| Compound | Space group | Case | Method | Remark | Substitutional energy [eV] |
|---|---|---|---|---|---|
| rhombohedral ordered Sc₀.₂₅In₀.₅Ga₀.₂₅N | R3m | In-site Cd (CdIn) (site 2 of 2), 1 of 8 replaced | r2SCAN+rVV10 | - | 1.82 |
| trigonal CoAu₂Cu₃Sn₆ | P3m1 | Cu-site Ni (NiCu) (next to 1 Co, 1 Cu and 6 Sn), 1 of 9 replaced | SevenNet-0 (machine-learned potential) | - | -0.48 |
| SrCuO2 | Cmcm | La substituting for Sr, 1 in 8 | HSE | doubtful: it includes the strain energy of another functional's geometry | -1.74 |
| MgPb3S2Se2 | R3m | Bi substituting for Pb (next to 6 S), 1 in 12 | revTPSS | doubtful: it includes the strain energy of another functional's geometry | 1.01 |
| Ca2PtAu | Amm2 | Pd substituting for Pt, 1 in 6 | HSE | - | 0.28 |
| wurtzite-stannite Cu₂CdSiS₄ | - | S-site Cl (ClS) (site 1 of 3), 1 of 16 replaced | MACE-MPA-0 (machine-learned potential) | - | 0.18 |
| Sr3Ag2Zn2P4 | P-3m1 | Se substituting for P (4-fold site), 1 in 16 | vdW-DF-C09 | doubtful: it includes the strain energy of another functional's geometry | -0.40 |
| tetragonal PbO | I4/m | Pb-site Cu (CuPb), 1 of 12 replaced | rVV10 | - | 1.51 |
| Ta3Ru | Pm-3n | Fe substituting for Ru, 1 in 8 | GGA-PBEsol | - | 0.77 |
| monoclinic Sn₃O₄ | P2₁/c | Sn-site Cu (CuSn) (6-fold site), 1 of 12 replaced | rVV10 | - | 4.77 |
| tetragonal Mg₈YZn₄ | I4/mmm | Mg-site Li (LiMg) (14-fold site), 1 of 32 replaced | r²SCAN | doubtful | -0.05 |
| rhombohedral AlN | R3m | N-site P (PN) (site 2 of 5), 1 of 35 replaced | PET-OMat-S (machine-learned potential) | - | 3.99 |
| wurtzite ZnSe | - | Zn-site C (CZn), 1 of 18 replaced | HSE | doubtful: it includes the strain energy of another functional's geometry | 7.06 |
| tetragonal ThSiSe | I4/mmm | Si-site Sb (SbSi), 1 of 10 replaced | HSE | doubtful | -0.55 |
| NbIr4Al5 | P4/mmm | Sn substituting for Al (site 3 of 3), 1 in 20 | LDA | doubtful: it includes the strain energy of another functional's geometry | 2.88 |
| SrCuCrAs2 | I-4m2 | Zr substituting for Sr, 1 in 5 | r²SCAN | - | 2.43 |
| rhombohedral In₃Se₄ | R-3m | In-site Mo (MoIn) (6-fold site), 1 of 12 replaced | r2SCAN+rVV10 | doubtful | 1.30 |
| AlB2-type ScB₂ | - | Sc-site Ru (RuSc), 1 of 8 replaced | TM | doubtful: it includes the strain energy of another functional's geometry | 0.97 |
| monoclinic ScRh₄ | C2/m | Sc-site Lu (LuSc), 1 of 6 replaced | r2SCAN+SOC | - | 0.31 |
| tetragonal Al₂MoO₆ | P4₂/mnm | Mo-site Ta (TaMo), 1 of 4 replaced | rMS-RPBEl | - | -1.82 |
| rhombohedral Mg₂ScBiO₆ | R3 | Sc-site Sn (SnSc), 1 of 7 replaced | GGA-PBEsol | - | 4.67 |
| monoclinic VP₂O₇ | P2₁ | vanadium-site Cr (Cr_{V}), 1 of 4 replaced | r2SCAN+rVV10 | doubtful: it includes the strain energy of another functional's geometry | 1.48 |
| tetragonal RuAl₂ | I4/mmm | Ru-site Na (NaRu), 1 of 9 replaced | AM05 | doubtful: it includes the strain energy of another functional's geometry | 4.24 |
| V5S8 | C2/m | Re substituting for S (site 1 of 3), 1 in 16 | SevenNet-l3i5 (machine-learned potential) | - | 3.38 |